Simulation summary

When neutral interstitial silver in CsRbAgSb [P21/m, No. 11] (32-atom simulation cell, with respect to the elemental phases) is calculated with vdW-DF3-opt1 (remark: doubtful: it includes the strain energy of another functional's geometry), the formation energy is 1.58 eV.

When a neutral vacant sulfur site (next to 1 Sn and 2 Th) in Rb2ThSnS4 [P2/m, No. 10] (32-atom simulation cell, with respect to the elemental phases) is calculated with MACE-MPA-0 (machine-learned potential), the formation energy is 4.02 eV.

We ran MACE-MPA-0 (machine-learned potential) on a neutral C interstitial in Hf4Mn [I4/m] (25-atom cell, Hf-rich) and found that its formation energy is -1.30 eV.

When neutral interstitial platinum in Ca2Pt4ZnSn3 [P-4m2, No. 115] (30-atom simulation cell, with respect to the elemental phases) is calculated with HSE06 (remark: doubtful: it includes the strain energy of another functional's geometry), the formation energy is 0.55 eV.